Simulation summary

CdHg2ZnTeS3 [Amm2] (+4.5% shear strain between [010] and [001]) was studied in PET-MAD-S 1.6 (machine-learned potential), where its lowest optical phonon at the zone centre (negative if imaginary) equals 19.60 cm⁻¹.

VAu3 [P4/nmm] was studied in MACE-MPA-0 (machine-learned potential) (remark: doubtful: it relaxed to a cell whose proportions differ from the given one's by over 8%), where its bulk modulus equals 135 GPa.